DFT results

Ni6CoMn (space group No. 12)
functional: PBE
net magnetization: 1.09 μB per atom

Zn2ScAu (space group No. 225)
functional: revPBE
density of states within about 0.2 eV of the Fermi energy: 0.336 states/eV per atom
average vF: 6.323 10⁵ m/s